DFT results

formula  space group  case  method  formation enthalpy [eV]
Co3Fe  P4/mmm  neutral Fe vacancy defect (VFe), 32-atom cell, Co-rich  GGA-PBEsol  2.11